Calculated properties

Compound, Symmetry, System, Method, Remark, Result, expt.
6H-carborundum, -, initial space group P63mc, HSE, -, computed smallest direct gap 4.175 eV, "SiC (cubic, F-43m): smallest direct gap 6.0 eV (300 K)"
Li2TaVO6, C2/m, on the lattice of Li2TaNbO6, DFT-LDA, -, nearest-neighbor distance averaged over all atoms 1.872 angstrom; average distance from the V site to its 6 nearest neighbors 1.916 angstrom, -
LuNbO4 (lutetium orthoniobate), P-4m2, -, PET-OMAD-S (machine-learned potential), without LO-TO splitting, highest-frequency Γ mode without LO–TO splitting 592 1/cm, -
ordered Ge1.5Si1.5N4, R3, -, PET-OMAD-S (machine-learned potential), -, frequency of the lowest Γ-point optical mode (negative values denote imaginary frequencies) 165.2 1/cm, -
Al3GaO6, R-3, "+2% biaxial strain in the (0001) plane, other dimensions held", PET-MAD-S 1.6 (machine-learned potential), -, strain energy 12.73 meV/atom; mean biaxial stress (tension positive) 11.11 GPa, -
ordered Si0.5Ge0.5, P-6m2, -, r²SCAN, -, average volume per atom 21.5 A^3/atom, -
TaNbVN3, P3m1, -, PET-OMAD-S (machine-learned potential), -, frequency of the lowest Γ-point optical mode (negative values denote imaginary frequencies) 142.3 1/cm, -
AlTa, P3m1, constrained to the AlW lattice, TPSS, -, electronic DOS in a window of about ±0.2 eV centered on the Fermi energy 0.705 states/eV per atom, -